First-principles data

Formula; Space group; Case; Functional; Substitutional energy [eV]
Nb3Cr3C; Fd-3m; W substituting for Nb, 1 in 12; HSE; 0.62